{"formula": "Ti-substituted Hf0.75Zr0.25O2 (monoclinic, P21/c) with a Ti cation fraction of 6.25%", "case": "zero pressure, one Hf23Zr7Ti2O64 SQS", "xc": "r²SCAN+rVV10", "effective coordination number of oxygen": 3.4, "mean bond length around O [angstrom]": 2.121}
{"formula": "atomic carbon adsorbed on iridium (111) with oxygen preadsorbed at 9.7 atoms/nm²", "case": "periodic surface cell of 1.03 square nanometres", "xc": "rev-vdW-DF2", "remark": "the layer rearranges into a higher form than its reference, and a lower one may exist; the search may have missed a lower arrangement of the layer", "minimum adsorbate–surface C–Ir distance [angstrom]": 1.91}
{"formula": "anatase TiO2 supercell of 16 formula units with 1 Ti replaced by In and 1 Li added interstitially", "case": "minimum-energy configuration found, unstressed, SG Pm, ideal anatase axes a ≤ b, single-domain, T = 0 K, clamped strain", "xc": "r²SCAN+rVV10 with PBEsol's Born charges and ε∞", "remark": "this method missed its lab check; a very soft mode makes the permittivity uncertain along one axis; functionals disagree over twofold along one direction; functionals give different space groups; the cell is polar, so this may be a frozen ferroelectric's response", "⟨εs⟩": 152, "static dielectric constant along a": 81.2, "static dielectric constant along b": 350, "static permittivity parallel to the c axis": 26.4}
{"formula": "NiSi (nickel monosilicide)", "sg": "#62", "case": "free-standing (010) slab, 0.67 nm thick,, 4-atomic-layer slab, ordered Cl adsorption on the top side at a coverage of 3.5 × 10¹⁴ atoms/cm², conduction along [100] at 300 K", "xc": "RPBE on rescaled r²SCAN geometries", "remark": "not checked against measurements", "ballistic electrical conductance per unit width with a rigid -0.2 eV shift of the Fermi level [G₀/nm]": 3.78, "ballistic electrical conductance per unit width with a rigid -0.1 eV shift of the Fermi level [G₀/nm]": 3.95, "ballistic electrical conductance per unit width with a rigid +0.1 eV shift of the Fermi level [G₀/nm]": 4.73, "ballistic electrical conductance per unit width with a rigid +0.2 eV shift of the Fermi level [G₀/nm]": 5.00}
{"formula": "heavily C-doped InN (P6₃mc) at a doping level of 4.5×10²⁰ cm⁻³ (1.39% of In replaced)", "case": "neutral dopant array, unrelaxed cell (undoped r2SCAN lattice), site symmetry m, SOC off", "xc": "r²SCAN", "remark": "the same calculation in HSE06 missed its lab check", "c-axis optical effective mass of the undoped host at the same electron density in the rigid-band approximation [m0]": 0.314, "optical effective mass perpendicular to the c axis (undoped host, rigid bands, same electron concentration) [m0]": 0.344}
{"formula": "borosilicate glass with four B to 15 Si (modelled as Si30B8O72)", "case": "one NH3 molecule, at one cell's bottleneck, in a ring of 7 Si and 7 O atoms, centred 1.85 Å from the nearest atom of the undisturbed glass, closest contact H to O 2.01 Å, at the transition state", "xc": "r²SCAN+rVV10", "remark": "the glass is a bond-switching model; a lower path may be missing", "highest harmonic frequency of the guest (host atoms fixed) [cm⁻¹]": 3650, "ω_harm of the guest (2nd highest mode, fixed host) [cm⁻¹]": 3580, "rigid-host harmonic frequency ω of guest mode 3 (in descending order of frequency) [cm⁻¹]": 3480, "4th largest harmonic wavenumber of the guest species with the host immobilized [cm⁻¹]": 1650, "5th largest harmonic wavenumber of the guest species with the host immobilized [cm⁻¹]": 1640, "6th largest harmonic wavenumber of the guest species with the host immobilized [cm⁻¹]": 1160}
{"formula": "metathesis reaction WOF4 + Al(CH3)2Cl → WOClF3 + Al(CH3)2F in the gas phase", "xc": "PW6B95-D3(BJ)//ωB97X-D3(BJ)", "remark": "not checked against measurements", "enthalpy change of the reaction at 298 K [kJ mol⁻¹]": -1.1}
{"formula": "gaseous YCl2(NHtBu)", "case": "name: (tert-butylamido)dichloroyttrium", "xc": "ωB97M-V without VV10//ωB97X-D3(BJ)", "remark": "not checked against measurements", "static isotropic electronic polarizability α_iso [Å^3]": 18.7}